Simulation summary

HSE06 run on ordered In0.5Al1.5BAs3 (space group P1, no. 1), Hg on the B site (site 1 of 2), 1 in 4 finished: theoretical maximum bandgap in the neighbourhood of the Fermi energy = 0.653 eV, theoretical HOMO-LUMO gap = 0.000 eV